PBEsol predicts that ScTaMn4 (P-6m2) (under biaxial strain of +2.4% in the (0001) plane, other dimensions fixed) has a density of states within about 0.4 eV of the Fermi energy of 1.359 states/eV per atom, an E(ε) − E(0) of 22.14 meV atom⁻¹ and a mean in-plane stress σ∥ (positive = tensile) of 11.16 GPa.
PBE gives TiV2NbO8 (Cmm2) a density of states within about 0.4 eV of the Fermi energy of 0.376 states/eV per atom, a spin polarization near the Fermi level of 93.66 % and a largest local magnetic moment (spin contribution) of 1.407 μB.
RPBE predicts that germanium (I4/mmm) (I4/mmm before relaxation) has a density of states within about 0.4 eV of the Fermi energy of 0.448 states/eV per atom.
r2SCAN gives Ru4IrCu3Al6 (Amm2) ((001) biaxial strain, ε = +1.5%) a density of states within about 0.4 eV of the Fermi energy of 0.468 states/eV per atom, an E(ε) − E(0) of 6.671 meV atom⁻¹ and a mean in-plane stress σ∥ (positive = tensile) of 5.309 GPa.
PBEsol predicts that Ge11C (P3m1) ((0001) biaxial strain, ε = +1.6%) has a density of states within about 0.4 eV of the Fermi energy of 0.100 states/eV per atom, an E(ε) − E(0) of 5.443 meV atom⁻¹ and a mean in-plane stress σ∥ (positive = tensile) of 2.569 GPa.
LDA predicts that WSnSe4 (Pmn2_1) (1 GPa) has a density of states within about 0.4 eV of the Fermi energy of 0.425 states/eV per atom.
PBE gives Ru2PtNi9 (P4/mmm) a density of states within about 0.4 eV of the Fermi energy of 1.552 states/eV per atom, a spin polarization near the Fermi level of -26.66 % and a largest local magnetic moment (spin contribution) of 1.137 μB.
optB88-vdW gives WMo3STe7 (Pm) a density of states within about 0.4 eV of the Fermi energy of 0.337 states/eV per atom.